Simulation summary

crystal & symmetry & case & theory & local spin population from Voronoi analysis [electrons] \\
\hline
diamond cubic Si & Fd-3m & Mg on Si's site, charge -1, spin 1/2, about C3v symmetry, nucleus: Si with 3 Si at 2.32 to 2.34 Å and 1 Mg at 2.51 Å, 4.17 Å from the atom with the most spin, mean of 3 alike & PBEsol on HSE06 geometries & 0.029 \\